DFT results

[PBEsol+DMFT at 600 K with a fixed double counting, paramagnetic] cubic NbCo7 [Fm-3m], double counting: fixed, kelvin: 600: paramagnetic DMFT band gap = 0.0 eV, DFT+DMFT mass enhancement factor = 1.9, DMFT-calculated electronic heat capacity coefficient per f.u. = 66.2 mJ/(mol K²), largest long-time local moment (z component, paramagnetic DMFT) = 0.7 Bohr magnetons, largest DMFT instantaneous local moment m_inst along the spin quantisation axis = 1.73 Bohr magnetons
[DFT (PBEsol)] monoclinic K2Pb2TeSe2 [C2/c]: ΔE_f = -0.69 eV per atom
[the RPA on the volume (on PBEsol's orbitals)] monoclinic Li11BiO8 [C2/m]: V_RPA = 9.08 Å3/atom
[r²SCANh] monoclinic KMnO2 [P21/m]: ΔE_f = -1.98 eV per atom
[DFT (r2SCAN)] LuF3 [Pnma], no spin: ΔE_f = -4.39 eV per atom [experiment: LuF3 (Pnma): formation enthalpy -1701 kJ/mol (298 K)]
[G0W0 with the Wannier-Mott model (from r²SCAN)] monoclinic K2AgAuCl6 [C2/m]: G0W0-BSE energy of the first direct exciton = 0.99 eV
[DFT (r2SCAN)] cubic WOs2Be [Fm-3m]: bulk elastic modulus = 324 GPa
[DFT (r2SCAN)] orthorhombic Pd3S [Cmcm]: volume = 15.8 Å3/atom